DFT results

Compound; Space group; System; Method; Cell volume per atom [Å³/atom]
Co2MoVP4; P-6m2; -; PW91; 13.2
HfZrSe4; Pc; (010)-plane biaxial strain: +2%; GGA-PBE; 23.9